Calculated properties

Ir4In3Sn3 [P2/m, No. 10] by LDA (VWN) → mean density of states in a window of roughly ±0.2 eV centred on EF 0.396 states/eV per atom
Mo3Al [Fm-3m, No. 225] by TM → volume 15 A^3/atom
Be3Zn3SeTe5 [P3m1, No. 156] by GGA-PBEsol → compression modulus 57 GPa
SbGa3N2P2 [P3m1, No. 156], same cell size and shape as SbAl3N2P2 by HSE → calculated E_gap 0.0 eV
PdAu2Al4 [R-3m, No. 166] by SevenNet-l3i5 (machine-learned potential) → formation energy -0.5 eV atom⁻¹
HfZrSi4C6 [Cm, No. 8], under biaxial strain of +2% in the (001) plane by HSE → longest Hf bond length in the first coordination shell 2.213 Å, strain perpendicular to the (001) plane -2.019 %
LuMn6FeO12 [C2/m] by r²SCAN → highest spin moment of any atom 3.930 μ_B
Ag2HgGeS4 [I-42m, No. 121] by HSE → calculated E_gap 1.3 eV
InSeO3F [P-1, No. 2] by SevenNet-l3i5+D3(BJ) (machine-learned potential) → formation energy -1.5 eV atom⁻¹
wurtzite cadmium(II) selenide [P6_3mc, No. 186], +2.4% [1-100] uniaxial strain, lateral dimensions fixed by HSE → avg. NN distance rNN 2.680 Å, smallest first-neighbour distance of cadmium 2.680 Å, longest Cd bond length in the first coordination shell 2.689 Å
Sr2Sc2O5 [P4/mmm, No. 123], -3% [100] uniaxial strain, lateral dimensions fixed by SCAN+rVV10 → calculated direct band gap 2.400 eV
Tl2VSCl5 [I4mm], +2% biaxial strain in the (001) plane by PET-OMat-S (machine-learned potential) → volume 28 A^3/atom
WPtNi2Ge2 [P4mm, No. 99] by optB88-vdW → calculated E_gap 0.0 eV
SrCd2F6 [C2/m] by r²SCAN → electron band mass 0.58 m_e
Mo6Co7 μ phase by PET-OMat-S (machine-learned potential) → formation energy 0.0 eV atom⁻¹
Zr3Au2 [I4/mmm, No. 139] by MS-B86bl → mean density of states in a window of roughly ±0.2 eV centred on EF 1.025 states/eV per atom
ScAgCr2O8 [I-4m2, No. 119], external pressure of 12 GPa by r²SCAN → volume 11 A^3/atom
MnPt3Ni12 [P4/mmm, No. 123], same cell size and shape as MnCo3Ni12 by GGA-PBEsol → magnetic moment 0.6 μ_B/atom
RbVBr6 [F-43m] by PET-OMat-S (machine-learned potential) (remark: without LO-TO splitting) → highest optical phonon frequency at Γ 218 1/cm
Cu2CoSn [F-43m, No. 216], same cell size and shape as Au2CoSn by PBEsol+DMFT → maximum dynamically screened moment of a d shell in the paramagnetic state 1.608 μ_B, largest instantaneous d-shell magnetic moment 1.840 μ_B, ratio of the quasiparticle effective mass to the band mass 6.343
Zr2ScNi3 [Immm, No. 71] by r²SCAN (remark: doubtful: the average over energy may be far from the value at the Fermi level itself, and can even change the other way) → mean density of states in a window of roughly ±0.2 eV centred on EF 0.637 states/eV per atom
CaPt3CuB [P6/mmm, No. 191] by OFR2 → formation energy -0.7 eV atom⁻¹
Rb2AuRhF6 [Fm-3m] by TASK → electron band mass 0.65 m_e
TiV2Mo [Immm] by HSE → frequency of the lowest Γ-point optical mode (negative values denote imaginary frequencies) 175.0 1/cm